DFT results

Task: estimate the r²SCAN result for PdSbTe in P213.
Answer: net magnetization 0.00 μ_B/atom

Q: What does r²SCAN give for K2PtBr4 in P4/mmm, No. 123?
A: The atomic volume is 34.0 Å^3/atom.